{"formula": "zinc-blende GaP", "sg": "F-43m", "case": "(110) surface, 11.5 Å film", "observed": "surface energy = 1.9 J/m² (zinc-blende, (110) face)", "xc": "PBEsol", "surface energy [J m-2]": 0.89}
{"formula": "(110)-oriented CsCl-type RhMg surface", "sg": "Pm-3m, #221", "case": "6.6 Å slab", "xc": "LDA", "remark": "doubtful: it includes the strain energy of another functional's geometry", "surface energy [J m-2]": 1.87}
{"formula": "(100)-oriented NiRhAs surface", "sg": "P4/nmm, #129", "case": "7.1 Å slab", "xc": "r²SCAN", "remark": "doubtful: it includes the strain energy of another functional's geometry", "surface energy [J m-2]": 1.65}
{"formula": "MoPt2-type VPt2", "sg": "Immm", "case": "(001) surface, 8.4 Å film", "xc": "PET-MAD-S 1.6 (machine-learned potential)", "surface energy [J m-2]": 2.16}